Ta2VMo3 (space group #123) by DFT-PBEsol => heat of formation -0.14 eV per atom
AgNCO (space group #148), neutral carbon antisite on the nitrogen site (C(N)), pure-element reservoirs, 24-atom supercell by DFT-HSE06 => E_form 0.38 eV